Calculated properties

Calculations on Ti2RhPtCu2Al2 (P-4m2) with r2SCAN meta-GGA yield a density of states at the Fermi level of 0.68 per eV per atom. With GW (G0W0 from r2SCAN), we obtain for Ba3ZrTi2O9 (P-3m1) a calculated band gap of 3.9 eV. With HSE06 hybrid DFT, we obtain for PaOS (P4/nmm) a maximum absolute local magnetic moment on Pa (atomic-sphere integration) of 0.75 μ_B. Calculations on Rh3IrGa4 (P4/mmm) with r2SCAN meta-GGA yield a volume-specific absorption cross-section σ_abs/V of a small sphere in H₂O (400–700 nm) of 15 μm²/μm³ and a volume-specific absorption cross-section σ_abs/V of a small sphere in H₂O (700–1350 nm) of 7.4 μm²/μm³.